Computed values

OFR2 gives the V(Sb)^0 defect (4-fold site) in Sr2MgPd4Sb3 (P-4m2) (30-atom host supercell) (remark: doubtful: the cell's symmetry or starting geometry may have kept it from a lower structure) a D(E) averaged from about 0.4 eV below to about 0.4 eV above E_F of 0.517 states/eV per atom. DFT-r2SCAN gives Zn substituting for Au (4-fold site) in BaAu3Ge (C2/m) (1 in 18) a D(E) averaged from about 0.4 eV below to about 0.4 eV above E_F of 0.361 states/eV per atom. r2SCAN+SOC predicts that RbCuF3 (Cmmm) has a D(E) averaged from about 0.4 eV below to about 0.4 eV above E_F of 0.286 states/eV per atom. r2SCAN+SOC gives the B(C) defect (site 5 of 6) in HfTaNbC3 (P3m1) (substituted fraction x = 1/24) a D(E) averaged from about 0.4 eV below to about 0.4 eV above E_F of 0.358 states/eV per atom. BLYP gives Sn2AsTe (R-3m) a D(E) averaged from about 0.4 eV below to about 0.4 eV above E_F of 0.470 states/eV per atom. DFT-r2SCAN gives the Bi(Pd)^0 defect in La2Pd2Bi (P4/mbm) (30-atom host supercell) a D(E) averaged from about 0.4 eV below to about 0.4 eV above E_F of 0.539 states/eV per atom. OFR2 gives Mg5Sn2 (Ibam) a D(E) averaged from about 0.4 eV below to about 0.4 eV above E_F of 0.380 states/eV per atom. DFT-HSE06 predicts that Mg4La2PdAu (Amm2) has a D(E) averaged from about 0.4 eV below to about 0.4 eV above E_F of 0.489 states/eV per atom. DFT-PBEsol gives Mg7In (Fm-3m) (remark: doubtful) a D(E) averaged from about 0.4 eV below to about 0.4 eV above E_F of 0.414 states/eV per atom. DFT-r2SCAN predicts that the V(Au)^0 defect (site 1 of 2) in Au2Cu4Sn5Bi (P3m1) (36-atom host supercell) has a D(E) averaged from about 0.4 eV below to about 0.4 eV above E_F of 0.350 states/eV per atom. HSE06+D3(BJ) gives Bi substituting for Te in Hf3S5Te (P3m1) (1 in 4) (remark: doubtful) a D(E) averaged from about 0.4 eV below to about 0.4 eV above E_F of 0.183 states/eV per atom. DFT-PBEsol gives TiAlTa2C4 (P2/m) a D(E) averaged from about 0.4 eV below to about 0.4 eV above E_F of 0.228 states/eV per atom. BEEF-vdW predicts that ZrZn2Al5 (P-1) has a D(E) averaged from about 0.4 eV below to about 0.4 eV above E_F of 0.313 states/eV per atom. OFR2 predicts that ZrPdGe (P21/m) has a D(E) averaged from about 0.4 eV below to about 0.4 eV above E_F of 0.353 states/eV per atom. DFT-r2SCAN predicts that In3Se4 (R-3m) has a D(E) averaged from about 0.4 eV below to about 0.4 eV above E_F of 0.192 states/eV per atom. DFT-PBEsol gives the W(Mo) defect in ZrNbMo (Imma) (doped with 8.33% tungsten) a D(E) averaged from about 0.4 eV below to about 0.4 eV above E_F of 1.039 states/eV per atom.